First-principles data

BaMoO₄(112) on tetragonal PbTiO₃(100), fit 2 by r2SCAN+rVV10 => separation work 1.06 J/m², shortest interatomic distance across the interface 2.00 Å, interfacial dipole energy -0.344 eV
NiGe(101) on Ca₄P₂O(101) by r2SCAN+rVV10 (remark: this method failed a lab check: work of separation) => separation work 1.61 J/m²
InN(10-10) on Mg₂PN₃(100) by r2SCAN+rVV10 => separation work 1.50 J/m², shortest interatomic distance across the interface 2.05 Å, interfacial dipole energy 1.26 eV
hexagonal La(0001) on monoclinic HfO₂(10-1) by r2SCAN+rVV10 (remark: this method failed a lab check: work of separation) => separation work 1.74 J/m²
Pd₃S(001) on Ir(110), fit 3 by r2SCAN+rVV10 => separation work 3.74 J/m², shortest interatomic distance across the interface 2.32 Å, contact potential difference Φ(film) − Φ(substrate) -0.104 eV
P42/nmc ZrO2(001) on F-43m GaAs(100) by r2SCAN+rVV10 => separation work 0.484 J/m², shortest interatomic distance across the interface 1.97 Å, interfacial dipole energy -0.478 eV
HoNiSb(110) on SrTiO₃(110) by r2SCAN+rVV10 => separation work 1.71 J/m², shortest interatomic distance across the interface 1.99 Å, interfacial dipole energy -0.0854 eV
I41/a HfGeO4(112) on P63mc CdBr2(0001) [4H polytype], fit 2 by r2SCAN+rVV10 => separation work 0.266 J/m², shortest interatomic distance across the interface 3.08 Å, interfacial dipole energy 0.133 eV